First-principles data

When Pd2AuAg [C2/m] is calculated with PET-OMat-S (machine-learned potential), the frequency of the lowest Γ-point optical mode (negative values denote imaginary frequencies) is 79.31 1/cm.